Calculated properties

With HISS, we obtain for the (100) surface of AlB5N6 (C2) (11.9 Å film) (remark: doubtful: it includes the strain energy of another functional's geometry) a γ_surf of 2.43 J m-2.